Calculated properties

When AgCdHgBSe4 (space group I-4, tetragonal) is calculated with revTPSS (remark: doubtful: it includes the strain energy of another functional's geometry), the energy of mixing from AgHg2BSe4 and AgCd2BSe4 in the I-4 structure is -2.524 meV/atom.